Computed values

Crystal & Case & Functional & Remark & Result \\
\hline
near-interfacial O vacancy in the am-Al$_{2}$O$_{3}$/ZnO(11-20) heterostructure & 5.3 Å into the amorphous Al2O3 from interface 1, total charge 0, reaction: the O vacancy + H2 → 2 H on its cations & RPBE & one path at one site in one model; not checked against measurements & formation energy of the initial state from the neutral site and gas-phase H$_{2}$ 0.80 eV; E$_{TS}$ − E(site⁰) − E(H$_{2}$, gas) 1.53 eV; formation energy of the final state from the neutral site and gas-phase H$_{2}$ -0.18 eV \\
host Zr-O bond close to the interface of an amorphous ZrO$_{2}$ film on amorphous Al$_{2}$O$_{3}$ & 1.3 Å into the amorphous ZrO2 from interface 1, total charge 0, reaction: Zr-O + H2 → Zr-H + H-O & HSE06 & one path at one site in one model; an end point may not be fully relaxed; not checked against measurements & formation energy of the initial state from the neutral site and gas-phase H$_{2}$ 1.21 eV \\
O vacancy near the interface of SiO$_{2}$ deposited on the polar faces of GaN & 2.8 Å into the amorphous SiO2 from interface 2, the N face, (000-1), of GaN against SiO2, total charge 0, reaction: Si-Si + H2 → Si-H + H-Si & HISS & one path at one site in one model; not checked against measurements & formation energy of the initial state from the neutral site and gas-phase H$_{2}$ 0.01 eV; E$_{TS}$ − E(site⁰) − E(H$_{2}$, gas) 1.10 eV; formation energy of the final state from the neutral site and gas-phase H$_{2}$ -2.18 eV \\
regular Si-N bond near the interface of nitrided SiO2 on Si0.75Ge0.25(110) strained to Si & 0.2 Å into the amorphous SiO2 from interface 1, total charge 0, reaction: Si-N + H2 → Si-H + H-N & HSE06 & one path at one site in one model; may include a change elsewhere in the stack; not checked against measurements & formation energy of the initial state from the neutral site and gas-phase H$_{2}$ 1.13 eV; E$_{TS}$ − E(site⁰) − E(H$_{2}$, gas) 2.20 eV; formation energy of the final state from the neutral site and gas-phase H$_{2}$ 0.29 eV \\
unbroken Si-O bond near the HfO$_{2}$-on-Si(001) interface & 0.4 Å into the Si from interface 1, the upper (001) face of Si against HfO2, total charge 0, reaction: Si-O + H2 → Si-H + H-O & r2SCAN+rVV10 & one path at one site in one model; not checked against measurements & formation energy of the initial state from the neutral site and gas-phase H$_{2}$ 0.30 eV; E$_{TS}$ − E(site⁰) − E(H$_{2}$, gas) 2.43 eV; formation energy of the final state from the neutral site and gas-phase H$_{2}$ 2.32 eV \\
an O vacancy near the interface of amorphous SiO2 on β-Ga2O3(-201) & 0.4 Å into the amorphous SiO2 from interface 1, total charge 0, reaction: the O vacancy + H2 → 2 H on its cations & RPBE & one path at one site in one model; not checked against measurements & formation energy of the initial state from the neutral site and gas-phase H$_{2}$ 0.78 eV; E$_{TS}$ − E(site⁰) − E(H$_{2}$, gas) 1.23 eV; formation energy of the final state from the neutral site and gas-phase H$_{2}$ -1.29 eV \\
normal Al–O bond near the Al$_{2}$O$_{3}$/Si interface on the (001) face & 1.8 Å into the amorphous Al2O3 from interface 1, the upper (001) face of Si against Al2O3, total charge 0, reaction: Al-O + H2 → Al-H + H-O & HSE06 & one path at one site in one model; not checked against measurements & formation energy of the initial state from the neutral site and gas-phase H$_{2}$ 0.21 eV; E$_{TS}$ − E(site⁰) − E(H$_{2}$, gas) 1.58 eV; formation energy of the final state from the neutral site and gas-phase H$_{2}$ 1.02 eV \\
host Al-O bond close to the interface of an amorphous Al$_{2}$O$_{3}$ film on amorphous Si$_{3}$N$_{4}$ & 1.1 Å into the amorphous Al2O3 from interface 1, total charge 0, reaction: Al-O + H2 → Al-H + H-O & r2SCAN+rVV10 & one path at one site in one model; not checked against measurements & formation energy of the initial state from the neutral site and gas-phase H$_{2}$ 0.42 eV; E$_{TS}$ − E(site⁰) − E(H$_{2}$, gas) 1.96 eV; formation energy of the final state from the neutral site and gas-phase H$_{2}$ 1.51 eV \\
a regular Al-O bond near the interface of amorphous Al2O3 on SnO(001) & 0.4 Å into the amorphous Al2O3 from interface 1, total charge 0, reaction: Al-O + H2 → Al-H + H-O & RPBE & one path at one site in one model; an end point may not be fully relaxed; may include a change elsewhere in the stack; not checked against measurements & formation energy of the initial state from the neutral site and gas-phase H$_{2}$ 1.66 eV \\